First-principles data

crystal; method; remark; result
glassy Hf0.55Zr0.45O1.58N0.28; r2SCAN with HSE06's shift; a learned potential made the glass; "theoretical Tauc gap 3.89 eV; refractive index at 633 nm 2.270"
glassy ZrO2–TiO2–HfO2 (66 mol% ZrO2, 19 mol% TiO2, 15 mol% HfO2); r2SCAN with HSE06's shift; a learned potential made the glass; "theoretical Tauc gap 4.40 eV; refractive index at 633 nm 2.229"
glassy (Ga2O3)0.42(In2O3)0.261(WO3)0.319; r2SCAN with HSE06's shift; a learned potential made the glass; "theoretical Tauc gap 3.83 eV; refractive index at 633 nm 1.964"
amorphous Si50Ca25Ge25 oxide; r2SCAN with HSE06's shift; a learned potential made the glass; "theoretical Tauc gap 5.55 eV; refractive index at 633 nm 1.613"
glassy (SnO2)0.515(SiO2)0.309(HfO2)0.144(In2O3)0.031; r2SCAN with HSE06's shift; a learned potential made the glass; "theoretical Tauc gap 3.39 eV; refractive index at 633 nm 1.861"
amorphous As38Ge31Se31; r2SCAN with HSE06's shift; "a learned potential made the glass; this method failed a lab check: Tauc gap, between like materials"; theoretical Tauc gap 0.830 eV
glassy (Bi2O3)0.486(Nb2O5)0.349(TiO2)0.165; r2SCAN with HSE06's shift; a learned potential made the glass; "theoretical Tauc gap 3.70 eV; refractive index at 633 nm 2.347"
glassy (SiO2)0.456(Al2O3)0.222(TiO2)0.278(P2O5)0.044; r2SCAN with HSE06's shift; a learned potential made the glass; "theoretical Tauc gap 4.61 eV; refractive index at 633 nm 1.682"
glassy (HfO2)0.456(ZrO2)0.433(Al2O3)0.111; r2SCAN with HSE06's shift; a learned potential made the glass; "theoretical Tauc gap 5.33 eV; refractive index at 633 nm 2.067"
amorphous 79.6HfO2·7.5La2O3·12.9TiO2; r2SCAN with HSE06's shift; a learned potential made the glass; "theoretical Tauc gap 4.45 eV; refractive index at 633 nm 2.105"
glassy Ge48As14Te30Se8 (at.%); r2SCAN with HSE06's shift; "a learned potential made the glass; this method failed a lab check: Tauc gap, between like materials"; theoretical Tauc gap 0.396 eV
glassy Al0.39B0.38Si0.23O0.69N0.61; r2SCAN with HSE06's shift; a learned potential made the glass; "theoretical Tauc gap 5.14 eV; refractive index at 633 nm 1.769"